Simulation summary

Zr3CoSi2 (Pnma), (001) surface, 10.3 Å film; HSEsol; vacuum work function: 4.1 eV
PtRh2Ru (No. 119), (100) surface plane, d_slab = 5.7 Å; r2SCAN+SOC; vacuum work function: 5.1 eV
Ru3B (No. 63), (110) surface plane, d_slab = 13.3 Å; optB88-vdW; vacuum work function: 4.7 eV
In2PdSc (No. 12), (110) surface plane, d_slab = 11.2 Å; PBEsol; vacuum work function: 4.0 eV